DFT results

r2SCAN+rVV10 predicts that SnCl2 (space group Pmc21) has a D_calc of 3.70 g cm⁻³ and a cohesive energy per atom of 3.15 eV atom⁻¹. In the lab, SnCl2 (Pnma) shows a cohesive energy of 3.13 eV per atom (heats of formation). In the lab, SnCl2 (phase not stated) shows a density of 3.95 g/cm³ (orthorhombic).
DFT-r2SCAN gives orthorhombic CsFe2(PO4)2 (space group Pmc2_1) a D_calc of 2.96 g cm⁻³, a decomposition energy (negative if stable) of 31 meV atom⁻¹, a cohesive energy per atom of 5.19 eV atom⁻¹ and a DOS at the Fermi level of 0.67 per eV per atom.
DFT-r2SCAN gives tetragonal CeRe4B4 (space group P4_2/nmc) a D_calc of 14.00 g cm⁻³, a cohesive energy per atom of 6.80 eV atom⁻¹ and a DOS at the Fermi level of 0.715 per eV per atom.
HSEsol predicts that monoclinic Cs3Cu3Sb2 (space group C2/m) has a D_calc of 4.82 g cm⁻³ and a decomposition energy (negative if stable) of 91 meV atom⁻¹.